First-principles data

[r2SCAN] orthorhombic ZrRuP [Pnma], hydrogen in an interstitial position (H_i): change in total magnetic moment of the cell on adding one H atom = 0.00 μ_B
[r2SCAN] monoclinic Ta2V3C4 [C2/m], hydrogen in an interstitial position (H_i): change in total magnetic moment of the cell on adding one H atom = 0.00 μ_B